First-principles data

Compound & System & Functional & Remark & Result \\
\hline
N2O* dissociation to NO* + N* at the (111) surface of platinum & - & r²SCAN+rVV10//rev-vdW-DF2 & the same calculation in rev-vdW-DF2 missed its lab check; an earlier saddle may be higher & activation barrier from the adsorbed reactant 0.27 eV; energy of the transition state relative to the gas-phase reactant -0.05 eV \\
the reaction Al(Me-amd)I* → AlI* + Me-amd* on Al/Cu-terminated θ-CuAl2(101) & Me-amd: N,N'-dimethylacetamidinate & rev-vdW-DF2 & this method missed its lab check & activation barrier from the adsorbed reactant 0.77 eV \\
Cl transfer from adsorbed SiHCl to the Si/Ti-terminated C54-TiSi2(131) surface (unit cell with a < b < c) to give SiH* and Cl* & - & RPBE//rev-vdW-DF2 & the saddle has no imaginary mode on a rigid slab & activation barrier from the adsorbed reactant 0.00 eV \\
reaction Rh(hfac)(CO)2* → Rh(hfac)(CO)* + CO* on Rh(211) precovered with 5.6 CH3 per nm² & 1.78 nm² cell, hfac: hexafluoroacetylacetonate & r²SCAN+rVV10//rev-vdW-DF2 & the same calculation in rev-vdW-DF2 missed its lab check on clean surfaces' barriers; the slab's lower magnetic state isn't used & activation barrier from the adsorbed reactant 0.35 eV; energy of the transition state relative to the gas-phase reactant -2.31 eV; energy of the transition state less that on the clean surface, both relative to the gas 2.33 eV \\
the reaction BH2N(C(CH3)(NCH3))(CH3)* → BHN(C(CH3)(NCH3))(CH3)* + H* on Ru(10-15) & - & optB88-vdW//rev-vdW-DF2 & the same calculation in rev-vdW-DF2 missed its lab check; a lower, chelated state may have been missed & activation barrier from the adsorbed reactant 0.18 eV \\
conversion of Ta(CH3O)5(NH3)* to Ta(CH3OH)(CH3O)4(NH2)* on N-terminated ε-TaN(10-11) & - & RPBE//rev-vdW-DF2 & the barrier may be too low, as DFT didn't follow the whole path; a much lower path may exist & activation barrier from the adsorbed reactant 2.04 eV \\
*MoCl4 → *MoCl3 + *Cl on CO*-precovered Mo(321), 7.2 CO* nm⁻² & 1.11 nm² cell & rev-vdW-DF2 & this method missed its lab check on clean surfaces' barriers; the layer rearranges into a higher form than its reference, and a lower one may exist; only an estimate, as no saddle converged; further bonds break past the saddle & activation barrier from the adsorbed reactant 0.64 eV; energy of the transition state relative to the gas-phase reactant -3.27 eV; energy of the transition state less that on the clean surface, both relative to the gas 2.64 eV \\
reaction H2* → 2 H* on Al-terminated γ-TiAl(110) precovered with 4.4 N(CH3)2 per nm² & 1.37 nm² cell & rev-vdW-DF2 & this method missed its lab check on clean surfaces' barriers; the saddle is mainly another motion than the bond's breaking & activation barrier from the adsorbed reactant 0.61 eV; reverse activation barrier from the separately adsorbed products 2.14 eV; energy of the transition state relative to the gas-phase reactant 0.53 eV \\
the reaction Al(CH3)2Cl* → Al(CH3)2* + Cl* on Al/Rh-terminated RhAl(110) precovered with 7.9 CH3 per nm² & 1.01 nm² cell & rev-vdW-DF2 & this method missed its lab check on clean surfaces' barriers; the saddle has no imaginary mode on a rigid slab; the layer rearranges into a higher form than its reference, and a lower one may exist & activation barrier from the adsorbed reactant 2.40 eV; energy of the transition state relative to the gas-phase reactant 1.80 eV \\
WO(C2H5)F3* dissociation to WO(C2H4)F3* + H* at the (110) surface of tungsten & - & RPBE//rev-vdW-DF2 & - & activation barrier from the adsorbed reactant 0.80 eV \\
reaction MoH2Cp2* → MoH2(cyclo[CCHCHCHCH])(Cp)* + H* on Si-terminated tetragonal MoSi2(112) precovered with 6.1 Cl per nm² & 1.65 nm² cell & RPBE//rev-vdW-DF2 & the surface itself rearranges; includes a transfer of charge that depends on the cell, and is probably overstated; the layer rearranges into a higher form than its reference, and a lower one may exist; the search may have missed a lower arrangement of the layer; may include a further rebuilding of the surface & activation barrier from the adsorbed reactant 4.05 eV \\
dissociation of adsorbed Ni(CH2CHCH2)2 into adsorbed Ni(CH2CHCH2)(CH2CHCH) and H on CH3-precovered Al/Ni-terminated NiAl(110) (6.4 CH3/nm²) & 0.94 nm² cell & optB88-vdW//rev-vdW-DF2 & the same calculation in rev-vdW-DF2 missed its lab check on clean surfaces' barriers; the barrier may be far too high, as the path may not begin at the reactant's lowest pose & activation barrier from the adsorbed reactant 1.32 eV; energy of the transition state relative to the gas-phase reactant 0.53 eV \\
reaction Pt(CH2CHCH2)2* → Pt(CH2CHCH2)* + CH2CHCH2* on Si-terminated PtSi(011) (axes b < a < c) precovered with 5.7 Cl per nm² & 1.58 nm² cell & r²SCAN+rVV10//rev-vdW-DF2 & the same calculation in rev-vdW-DF2 missed its lab check on clean surfaces' barriers; the saddle is mainly another motion than the bond's breaking & activation barrier from the adsorbed reactant 0.51 eV; energy of the transition state relative to the gas-phase reactant -0.32 eV; energy of the transition state less that on the clean surface, both relative to the gas 3.56 eV \\
CH3CHCHC* → CH3CCHC* + H* on Al/Ru-terminated RuAl(110) & - & RPBE//rev-vdW-DF2 & - & activation barrier from the adsorbed reactant 0.78 eV \\
AlH(CH3)2* → Al(CH3)2* + H* on I-precovered, Al-terminated Al3Ta(110) (5.7 I/nm²) & 1.4 nm² cell & RPBE//rev-vdW-DF2 & an adsorbed state may be short-lived & activation barrier from the adsorbed reactant 0.51 eV; reverse activation barrier from the separately adsorbed products 1.43 eV \\
dissociation of adsorbed SiH4 into adsorbed SiH3 and H on PF3-precovered Ni/Si-terminated NiSi(111) (2.6 PF3/nm²) & 1.16 nm² cell & r²SCAN+rVV10//rev-vdW-DF2 & the same calculation in rev-vdW-DF2 missed its lab check on clean surfaces' barriers & activation barrier from the adsorbed reactant 0.26 eV; reverse activation barrier from the separately adsorbed products 1.87 eV; energy of the transition state relative to the gas-phase reactant -0.07 eV \\